Computed values

optB88-vdW//rev-vdW-DF2 predicts that MoNI3* → MoNI2* + I* on the Mo/N-terminated β-Mo2N(001) surface (remark: the same calculation in rev-vdW-DF2 missed its lab check; the program warned about an electronic state) has a forward barrier Ea,fwd, referenced to the adsorbed reactant of 0.04 eV.